Ru2CoCuAl8 [P4/mmm, tetragonal] / PET-OMat-S (machine-learned potential) (remark: doubtful: the cell and its end members may not have kept one structure) / energy of mixing from RuCuAl4 and RuCoAl4 in the I422 structure: -5.413 meV/atom